MoSi2 [I4/mmm], Mg migration by the interstitial mechanism
functional: r²SCAN
local magnetic moment on Mg in the most stable configuration: 0 μ_B
defect-induced volume change upon relaxation, lowest-energy state: 23.5 Å³
shortest Mg-Si distance in the lowest-energy state: 2.60 Å
shortest Mg-Mo distance in the lowest-energy state: 2.67 Å